Computed values

perovskite SrHfO3, (001) film at +3% biaxial strain, space group Pnma, pseudocubic axes a ≤ b | DFT-LDA (remark: the same calculation in PBEsol on the r2SCAN+rVV10 structure missed its lab check) | a-axis high-frequency permittivity ε_∞ 4.49 | high-frequency dielectric constant along b 4.49 | ε_∞ along c 4.41
gas-phase dissociative ionization e⁻ + HfCpH2 → HfH2⁺ + Cp + 2 e⁻ | PBE0-D3(BJ)//ωB97X-D3(BJ) (remark: not checked against measurements) | thermodynamic threshold energy at 0 K 11.78 eV
an isolated pair of neutral Ga and As atoms, lowest electronic state found | scalar-relativistic r2SCAN | energy of the HOMO with the atoms 0.25 Å apart -1.71 eV | energy of the HOMO with the atoms 0.3 Å apart -2.99 eV | energy of the HOMO with the atoms 0.35 Å apart -5.48 eV | energy of the HOMO with the atoms 0.4 Å apart -4.37 eV | energy of the HOMO with the atoms 0.45 Å apart -3.76 eV | energy of the HOMO with the atoms 0.5 Å apart -2.26 eV
the gas-phase dissociation MoCp(NO)⁺ → MoCp⁺ + NO | ωB97M-V//ωB97X-D3(BJ) (remark: not checked against measurements; spin-contaminated) | ΔE_diss(0 K) 2.45 eV
reaction Ir(cyclo[CH2CHCHCHCHCH])(MeCp)* → Ir(MeCp)* + cyclo[CH2CHCHCHCHCH]* on Ir(111) | rev-vdW-DF2 (remark: this method puts whole depositions too far uphill) | reaction energy at infinite separation of the adsorbed species -0.78 eV
In-Ga-Zn oxide (amorphous, 1:1:2 metal atomic ratio), Zn atom (bonded to 4 O; 3.89 Å from the defect) at interstitial H (charge -1; as H on metal; nearest metals Ga at 1.6 Å, Zn at 2.1 Å, Ga at 2.6 Å, Zn at 2.7 Å and Ga at 3.1 Å) | LAK on r2SCAN geometries (remark: such values missed their lab check; a learned potential made the glass; usually not the lowest form at this charge) | electric quadrupole interaction constant C_Q(⁶⁷Zn) 25.0 MHz
In-Ga-Zn oxide (amorphous, 4:2:3 metal atomic ratio), In atom (bonded to 5 O; to 6 O without the defect; 2.30 Å from the defect) at an O vacancy (charge +2; the missing O was bonded to 4 In; nearest metals In at 2.3 Å, In at 2.3 Å, In at 2.6 Å, In at 2.6 Å and In at 3.3 Å) | LAK on r2SCAN geometries (remark: such values missed their lab check, which had only other elements; a learned potential made the glass) | ¹¹⁵In quadrupolar coupling constant C_Q -205 MHz
β-Si3N4(0001), surface coverage 6.0 NH2 nm⁻² and 6.0 NH nm⁻², reaction N-H* + Ir(acac)3 → N-Ir(acac)2* + Hacac (first ligand exchange), slab model with a 1.50 nm² lateral cell | rev-vdW-DF2//r2SCAN+rVV10 (remark: not checked against measurements; a structure isn't fully relaxed) | adsorption energy before reaction (negative if bound) -0.81 eV | reaction energy after desorption of the gaseous product, relative to the separated reactants 0.92 eV | energy of reaction from isolated reactants to isolated products, at the best site identified 0.96 eV | ΔE_rxn from the separated reactants to the adsorbed products, prior to desorption 0.22 eV
Ni2Si (Pnma, orthorhombic), freestanding 0.35-nm-thick (001)-oriented thin film, 6-atomic-layer slab, both surfaces Ni-terminated, unrelaxed spacing of 0.64 Å to the subsurface Si layer, T = 300 K, transport along [010] | RPBE on rescaled r2SCAN geometries (remark: not checked against measurements) | ballistic-limit G/W (chemical potential shift Δμ = -0.2 eV) 4.23 G₀/nm | ballistic-limit G/W (chemical potential shift Δμ = -0.1 eV) 5.39 G₀/nm | ballistic-limit G/W (chemical potential shift Δμ = +0.1 eV) 5.26 G₀/nm | ballistic-limit G/W (chemical potential shift Δμ = +0.2 eV) 5.14 G₀/nm
parallel-stacked bilayer MoS2 in AbA BcB registry, vertical pressure P_z = 0.5 GPa, site labels in bottom-up order, uppercase anions | DFT-LDA (remark: not checked against measurements) | VBM relative to the vacuum level above -5.601 eV | CBM energy referenced to the top-surface vacuum level -4.490 eV
free-standing (010) slab of monoclinic (P21/c) HfO2 with 6 cation layers, double-sided H2O adsorption, 4 per side per 26 Å² cell | r2SCAN+rVV10 (remark: the same calculation in HSE06 missed its lab check; some molecules are loosely bound and turn easily; sensitive to the arrangement of H; the k-mesh can miss a band edge) | average bulk-referenced IP of the two surfaces 5.62 eV
the aqueous cleavage of the Si-N bond of Si(CH3)(NH2)2-NHSiH3 (a cluster model of SiCN) by H3PO4, 3 further explicit waters, etchant at 1 mol/L, an alternative to the lowest path found, associative path | ωB97M-V/C-PCM//B3LYP-D4 (remark: this method missed its lab check; ωB97M-V's Si-N barriers are far below those from measured etch rates) | activation free energy at 25 °C (largest rise from the reactants or any earlier minimum) 74.4 kJ mol⁻¹